DFT results

Formula	Space group	System	Functional	Remark	Result
cubic diamond (C)	-	N–Mg defect pair (N_{C}–Mg_{C}), charge -1, atom: Mg with 1 N at 1.81 Å and 13 C at 1.83 to 2.58 Å, part of the defect	r²SCAN ΔSCF	such values missed their lab check, which had only other elements; one k-point can split like atoms by about 0.3 eV; the frozen core may make Mg's shifts 10 to 20% too large	Mg 2p BE shift referenced to the magnesium-on-carbon defect with charge -2 1.60 eV; initial-state term of ΔEB(Mg 2p) (reference: Mg on the C site, defect charge -2) 1.46 eV; final-state component of the Mg 2p CLS (vs. Mg_C with q = -2) 0.14 eV
ordered Hf0.5Zr0.5O2	#7	Ti–Mg defect pair (Ti_{Hf}–Mg_{Hf}), polar orthorhombic phase, Hf and Zr in alternate (001) planes, charge 0, atom: Mg with 7 O at 2.00 to 2.56 Å, part of the defect	PBEsol ΔSCF on r²SCAN geometries	such values missed their lab check, which had only other elements; the frozen core may make Mg's shifts 10 to 20% too large	Mg 2p BE shift referenced to the magnesium-on-hafnium defect with charge -2 0.25 eV
4H-SiC	#186	vanadium replacing Si adjacent to Mg replacing Si, 4H polytype, charge -1, on the Si site with 4 C at 1.88 to 1.89 Å and the Si site with 4 C at 1.89 to 1.90 Å, atom: Mg with 4 C at 2.07 to 2.14 Å, part of the defect	r²SCAN ΔSCF	such values missed their lab check, which had only other elements; the frozen core may make Mg's shifts 10 to 20% too large	Mg 2p BE shift referenced to the magnesium-on-silicon defect with charge -2 0.69 eV; initial-state term of ΔEB(Mg 2p) (reference: Mg on the Si site, defect charge -2) 0.71 eV; final-state component of the Mg 2p CLS (vs. Mg_Si with q = -2) -0.02 eV